| crystal | space group | system | theory | density of states within about 0.2 eV of the Fermi level [states/eV per atom] |
|---|---|---|---|---|
| YGe | Pnma | (100) surface plane, 3.9 Å film | HSE06 hybrid DFT | 0.842 |